Calculated properties

rock salt ZnS with Mg on 50% of the cation sites, stress-free, one quasi-random Zn24Mg24S48 cell
functional: r²SCAN+rVV10
effective coordination number of Zn: 6.0
mean bond length of Zn: 2.540 Å
effective coordination number of Mg: 6.0
mean bond length of Mg: 2.577 Å
effective coordination number of S: 6.0
mean bond length of S: 2.558 Å

B3-type ZnO with Mn at 8.33% cation-site occupancy, cell and ions relaxed to zero stress, single Zn44Mn4O48 SQS cell
functional: r²SCAN+rVV10
effective coordination number of Zn: 4.0
mean bond length of Zn: 1.967 Å
effective coordination number of Mn: 4.0
mean bond length of Mn: 2.029 Å
effective coordination number of O: 4.0
mean bond length of O: 1.971 Å

zinc-blende-type ZnO alloyed with Sc, with cation-site fractions of 12.5% Sc and 6.25% compensating vacancies, cell and ions relaxed to zero stress, single Zn39Sc6O48 SQS cell
functional: r²SCAN+rVV10
effective coordination number of Zn: 3.9
mean bond length of Zn: 1.963 Å
effective coordination number of Sc: 4.5
mean bond length of Sc: 2.040 Å
effective coordination number of O: 3.7
mean bond length of O: 1.972 Å

titanium-doped, cation-deficient ZnO, hexagonal BN-like polymorph with planarity enforced, 4.17% dopant and 4.17% compensating vacancies on cation sites, cell and ions relaxed to zero stress, single Zn44Ti2O48 SQS cell
functional: r²SCAN+rVV10
effective coordination number of Zn: 4.4
mean bond length of Zn: 2.017 Å
effective coordination number of Ti: 4.2
mean bond length of Ti: 1.875 Å
effective coordination number of O: 4.2
mean bond length of O: 2.008 Å

B1-phase ZnO with Na occupying 16.7% and In occupying 16.7% of cation sites, cell and ions relaxed to zero stress, single Zn32Na8In8O48 SQS cell
functional: r²SCAN+rVV10
effective coordination number of Zn: 5.7
mean bond length of Zn: 2.138 Å
effective coordination number of In: 5.9
mean bond length of In: 2.170 Å
effective coordination number of Na: 5.9
mean bond length of Na: 2.280 Å

Al0.67Sc0.33N, layered hexagonal, buckling suppressed by constraint, cation-site dopants Zn (4.17%) and Hf (4.17%), cell and ions relaxed to zero stress, single Al28Sc16Hf2Zn2N48 SQS cell
functional: r²SCAN+rVV10
effective coordination number of Zn: 4.3
mean bond length of Zn: 2.099 Å
effective coordination number of N: 4.5
mean bond length of N: 2.026 Å

B1-phase ZnO with Na occupying 16.7% and Y occupying 16.7% of cation sites, cell and ions relaxed to zero stress, single Zn32Na8Y8O48 SQS cell
functional: r²SCAN+rVV10
effective coordination number of Zn: 5.3
mean bond length of Zn: 2.129 Å
effective coordination number of Y: 5.9
mean bond length of Y: 2.243 Å
effective coordination number of Na: 5.7
mean bond length of Na: 2.303 Å

zinc-blende-type Zn0.67Mg0.33O alloyed with Al, with cation-site fractions of 8.33% Al and 4.17% compensating vacancies, cell and ions relaxed to zero stress, single Zn26Mg16Al4O48 SQS cell
functional: r²SCAN+rVV10
effective coordination number of Zn: 3.9
mean bond length of Zn: 1.965 Å
effective coordination number of Mg: 3.9
mean bond length of Mg: 1.959 Å
effective coordination number of Al: 3.9
mean bond length of Al: 1.782 Å